DFT results

NiAs-type molybdenum mononitride (at 1.5 GPa) was studied in HSE06 hybrid DFT, where its DOS within ~0.2 eV of E_F equals 0.347 states/eV per atom and its Fermi velocity averaged over the Fermi surface equals 9.108 10⁵ m/s.
Within GGA-PBEsol, Ba2IrPtSe6 (space group Fm-3m) is found to have a DOS within ~0.2 eV of E_F of 1.082 states/eV per atom.
FeCo3N (space group Pm-3m) was studied in LDA (VWN), where its DOS within ~0.2 eV of E_F equals 0.854 states/eV per atom, its near-E_F spin polarization equals -65.76 % and its largest local magnetic moment (spin contribution) equals 3.013 μB.
Within GGA-PBEsol, Ir5Ni4 (space group I4/mmm) is found to have a DOS within ~0.2 eV of E_F of 1.635 states/eV per atom, a near-E_F spin polarization of -0.21 % and a largest local magnetic moment (spin contribution) of 0.182 μB.
Ru5Si3 (space group Cmmm) (on the lattice of Co5Si3) was studied in GGA-PBEsol, where its DOS within ~0.2 eV of E_F equals 0.927 states/eV per atom.
Within GGA-PBEsol, ditantalum silicide (Ta2Si) (space group I4/mcm) (+1.6% uniaxial strain along [110]) is found to have a DOS within ~0.2 eV of E_F of 0.557 states/eV per atom, an E(ε) − E(0) of 3.770 meV/atom and a σ_uniaxial (tensile > 0) of 4.840 GPa.
Within r2SCAN meta-GGA, L12 CoPt3 (+2% biaxial strain in the (110) plane) (remark: doubtful: the run may have ended in a false, metastable or unconverged electronic or spin state) is found to have a DOS within ~0.2 eV of E_F of 1.281 states/eV per atom, a Fermi velocity averaged over the Fermi surface of 3.051 10⁵ m/s, a near-E_F spin polarization of -49.76 %, a largest local magnetic moment (spin contribution) of 2.299 μB and an E(ε) − E(0) of 2.772 meV/atom. As measured, unstrained CoPt3 (L1_2 ordered, Pm-3m) has an ordered moment of 1.64 μB (for Co, bulk, chemically ordered, polarized neutron scattering).
Y3In4Al2 (space group C2/m) was studied in DFT-LDA, where its DOS within ~0.2 eV of E_F equals 0.355 states/eV per atom.
B2 PdAl (-0.8% biaxial strain in the (001) plane) was studied in DFT-LDA, where its DOS within ~0.2 eV of E_F equals 0.311 states/eV per atom and its Fermi velocity averaged over the Fermi surface equals 10.51 10⁵ m/s.
Within GGA-PBEsol, Ru8Ag (space group I4/mmm) (on the lattice of Ni8Ag) is found to have a DOS within ~0.2 eV of E_F of 0.679 states/eV per atom.
Within r2SCAN+rVV10, NbZnCd2In3 (space group C2/m) is found to have a DOS within ~0.2 eV of E_F of 0.245 states/eV per atom.
NbW4PtAl2 (space group Pm) was studied in GGA-PBEsol, where its DOS within ~0.2 eV of E_F equals 0.574 states/eV per atom.